DFT results

compound  symmetry  system  method  remark  result
gas-phase dissociative ionization e⁻ + MoO2Cl(OMe) → MoOCl(OMe) + O⁺ + 2 e⁻  -  -  PBE0-D3(BJ)//ωB97X-D3(BJ)  not checked against measurements  thermochemical onset at 0 K 19.95 eV
acetone adsorbed on diamond(100)-(2×1), with one H on each dimer atom  -  adsorbed as the whole molecule, 0.99 per square nanometre  ωB97M-V//r2SCAN+rVV10  not checked against measurements  adsorption energy (negative if bound) -0.39 eV
non-crystalline Ta₂O₅ with 4.7 surface OH groups per square nanometer  -  reaction EtOH → OEt* + H* (by O-H scission; EtOH = ethanol), surface cell area 1.27 nm²  r2SCAN+rVV10  this method missed its lab check on barriers; a lower path may exist; one patch of a glass that a learned potential made; the slab has a lower form  activation barrier relative to the adsorbed state 0.74 eV; TS energy relative to separated reactants -0.46 eV
Cu_5/β-Si₃N₄(101̄0) with surface NH₂ and NH densities of 4.5 and 4.5 nm⁻², respectively  -  lowest-energy structure found, unreacted with the surface  DFT-PBEsol  the same calculation in r2SCAN+rVV10 missed its lab check  energy per atom relative to the bulk metal 1.51 eV; cluster binding energy per atom with respect to atoms in vacuum (> 0 if bound) 2.56 eV; fragmentation energy, N → 3 + 2 atoms, both fragments adsorbed 1.48 eV
the gas-phase dissociative electron attachment e⁻ + As(OEt)3 → As(OEt)2 + OEt⁻  -  -  r2SCAN-D4//ωB97X-D3(BJ)  not checked against measurements  thermochemical onset at 0 K 1.59 eV
ZnTe (zinc telluride)  F4̄3m  nitrogen on a tellurium site at a coherent twin boundary (CTB) on (111), rotation twin, q = -1  DFT-r2SCAN  -  Q_Bader(N), site nearest the fault plane -1.45 e; d_min(N–X) at the site nearest the fault plane, X = any neighboring atom 1.984 Å; Bader charge on N in the bulk-like region far from the fault -1.45 e; shortest bond length of N in the bulk-like region away from the fault 1.983 Å
bare Mo(110)  -  P atom (bonded to 3 H, and to Mo of the surface) of intact adsorbed PH3, coverage 0.89 per nm²  r2SCAN+rVV10  at best metastable, as a reacted form is lower  min. P-H bond distance 1.43 Å; longest P-H bond distance 1.50 Å; d(P–Mo_surf) 2.86 Å; perpendicular height above the outermost heavy atom of the adsorbate-free substrate 2.9 Å
single Al atom on unsupported monolayer hexagonal BN with one B vacancy at 4% equibiaxial tensile strain  -  -  HSE06+rVV10 on r2SCAN+rVV10 geometries  the same calculation in r2SCAN+rVV10 missed its lab check  depth of the deepest binding site below the free-atom energy (positive if bound) 12.17 eV; energy relative to an adatom on the pristine sheet at its deepest site -11.78 eV
monoclinic hafnium dioxide  P2₁/c  Li_Hf, energetically preferred configuration in each charge state  DFT-HSE06  not checked against measurements  Fermi level above EV at which the stable charge state changes between -1 and -3, for a hydrostatic volume change of -1.5% 1.766 eV; Fermi level above EV at which the stable charge state changes between -1 and -3, for a hydrostatic volume change of +1.5% 1.676 eV; (-1/-3) charge transition level above the VBM at -2% biaxial strain in the (001) plane 1.901 eV; (-1/-3) charge transition level above the VBM at +2% biaxial strain in the (001) plane 1.616 eV; CTL (-1/-3) referenced to the valence band edge at -1% strain, uniaxial loading along [100] 1.752 eV; CTL (-1/-3) referenced to the valence band edge at +1% strain, uniaxial loading along [100] 1.689 eV
180° polarization domain wall on the (010) plane of orthorhombic Hf₀.₅Zr₀.₅O₂ (space group No. 29, Pca2_1)  -  with the tetragonal pattern kept and the polar layers shifted by half a cell, cations ordered in planes that alternate along c  r2SCAN+rVV10  not checked against measurements  calculated band gap Eg (of a single domain, on the supercell's k-mesh) 4.5 eV; calculated band gap Eg (with the walls, on the supercell's k-mesh) 4.5 eV; E_VBM − E_VBM(single domain) 0.04 eV; Ec − Ec(single domain) 0.01 eV
neodymium-doped tetragonal Hf₀.₅Zr₀.₅O₂ (space group P42/nmc) with Nd on 12.5% of its cation sites and compensating vacancies on 3.12% of its O sites  -  zero pressure, one Hf₁₄Zr₁₄Nd₄O₆₂ SQS  DFT-HSE06  the same calculation in r2SCAN+rVV10 missed its lab check  εr^S (static, mean) 42.3; minimum principal static dielectric constant (clamped, constant strain) 25.6; middle eigenvalue of the static dielectric tensor at fixed strain 39.8; highest principal static k value at fixed strain 61.6
the reaction IrCl(CO)3(g) + 1/2 SiH(CH3)3(g) → Ir(s) + 1/2 SiCl(CH3)3(g) + 3 CO(g) + 1/2 HCl(g)  -  -  optB88-vdW//rev-vdW-DF2  this method missed its lab check, putting depositions too far uphill  reaction energy (electronic) 1.45 eV; free energy change of the reaction at 200 °C, 1 bar of each gas -0.30 eV; free energy change of the reaction at 300 °C, 1 bar of each gas -0.63 eV; free energy change of the reaction at 400 °C, 1 bar of each gas -0.95 eV
gas-phase addition pathway from MoOCl₄ + NH₃ to Mo(NH₂)(OH)Cl₄  -  -  transition-state theory with Eckart tunneling on CCSD(T)//ωB97X-D3(BJ)  not checked against measurements; may be far slower at low pressure; its basis overbinds saddles with such heavy atoms, so the barrier is probably too low  log10 k at 100 °C (high-pressure limit, k in cm³ molecule⁻¹ s⁻¹) -35.3; log10 k at 200 °C (high-pressure limit, k in cm³ molecule⁻¹ s⁻¹) -30.7; log10 k at 300 °C (high-pressure limit, k in cm³ molecule⁻¹ s⁻¹) -27.7; log10 k at 400 °C (high-pressure limit, k in cm³ molecule⁻¹ s⁻¹) -25.5
gas-phase dissociation SnH2(OMe)⁻ → SnH(OMe)⁻ + H  -  -  ωB97M-V//ωB97X-D3(BJ)  not checked against measurements  fragmentation energy at 0 K 2.79 eV
the gas-phase insertion ZrCl4 + SiF2 → Zr(SiClF2)Cl3  -  -  ωB97M-V//ωB97X-D3(BJ)  this method missed its lab check on transition metals' reaction enthalpies; the bond is only partly broken in the product  298 K reaction enthalpy -19.0 kJ mol⁻¹; reaction Gibbs energy ΔrG at 100 °C and 1 bar 38.2 kJ mol⁻¹; reaction Gibbs energy ΔrG at 200 °C and 1 bar 54.1 kJ mol⁻¹; reaction Gibbs energy ΔrG at 300 °C and 1 bar 70.0 kJ mol⁻¹; reaction Gibbs energy ΔrG at 400 °C and 1 bar 85.8 kJ mol⁻¹
c-boron nitride  -  Nᵢ, charge +1, spin 1, about D2d symmetry, nucleus: N with 4 B at 1.52 to 1.58 Å, 2.25 Å from the atom with the most spin, mean of 8 alike  DFT-HSE06  -  principal component of A(¹⁴N) with the smallest absolute value 3.10 MHz; ¹⁴N principal hyperfine coupling constant (middle by magnitude) 3.13 MHz; largest-magnitude principal component of the nitrogen-14 hyperfine interaction 7.17 MHz; core-polarization contribution to the ¹⁴N isotropic hyperfine coupling constant -1.04 MHz
Ru monomer on W(110) with a quarter of the first-layer atoms replaced by Pb  -  -  RPBE  the same calculation in r2SCAN+rVV10 missed its lab check on metal adatoms; the adatom is metastable, as it's lower once it enters or rearranges the surface; the added element's arrangement is assumed  energy change on adsorbing an isolated atom on the surface (negative if bound) -5.245 eV
alpha-quartz silicon dioxide  P3₂21  C_Si–N_O, charge -1, atom: Si with 1 N at 1.63 Å and 3 O at 1.65 to 1.66 Å, 1.6 Å from the defect  r2SCAN ΔSCF  such values missed their lab check; the frozen core may make Si's shifts 10 to 20% too large  Si 2p core-electron binding energy shift (ΔCEBE) relative to the pristine lattice -1.96 eV; initial-state Si 2p binding-energy shift with respect to the pristine crystal -1.69 eV; final-state relaxation contribution to the Si 2p BE shift from the perfect-lattice value -0.27 eV
bridged organosilica glass (SiCOH) with 25% CH₂ and 75% O bridges (simulated as Si₃₂C₁₆O₄₈H₃₂)  -  one CH4 molecule, most stable site in a single supercell, center 3.17 Å from the nearest unperturbed host atom, shortest guest–host distance d(H–H) = 2.69 Å  PBE0-D3(BJ) on r2SCAN+rVV10 geometries  not checked against measurements; the glass is a bond-switching model  solution energy (relative to the free gas, negative if bound) -0.32 eV
amorphous InGaZnO₄ capped with amorphous SiO₂ (model no. 2)  -  In atom (bonded to 5 O at 2.07 to 2.23 Å; 4.9 Å into the amorphous InGaZnO4 from the interface) in a stack  HSE06 ΔSCF  atoms' shifts narrowly missed their lab check; one small model of the interface  In 3d XPS peak shift towards higher binding energy from the average position inside the amorphous InGaZnO₄ -0.19 eV
pristine Ag(111)  -  ordered monolayer of the thiol C6H5F9S (R-SH → RS* + ½ H2, R = 1H,1H,2H,2H-perfluorohexyl), 3.47 × 10¹⁴ molecules/cm², 1 per cell  optB88-vdW on rev-vdW-DF2 geometries  not checked against measurements; without the metal adatoms that real thiolates bind  per-molecule reaction energy ΔEr (from the uncoated surface and gaseous reactant, ΔEr < 0 favorable) -1.42 eV
amorphous In-Ga-Zn oxide (In:Ga:Zn = 1:1:2)  -  O atom (bonded to 1 In and 3 Zn; 3.09 Å from the defect) at an O vacancy holding two H (charge +2; as one H on metal and a hydroxyl; the missing O was bonded to 1 In and 3 Zn; nearest metals Zn at 2.0 Å, Zn at 2.0 Å, In at 2.1 Å, Zn at 2.4 Å and Zn at 3.6 Å)  HSE06 on r2SCAN geometries  such values missed their lab check; a learned potential made the glass  ¹⁷O quadrupolar coupling constant C_Q 1.70 MHz
C diffusion along the Σ5 (001) twist grain boundary in fcc Rh  -  -  DFT-PBEsol  the same calculation in r2SCAN missed its lab check  energy of substitutional C relative to the lowest-energy C configuration there 1.26 eV; energy of the C interstitial relative to the lowest-energy C configuration there 0.00 eV
V_O defect in amorphous Ga-Zn oxide, Ga/Zn = 1/1  -  -  DFT-HSE06  a learned potential made the glass; not checked against measurements  σ_sites of the minimum single-hop vacancy hopping barrier, q = +2 0.38 eV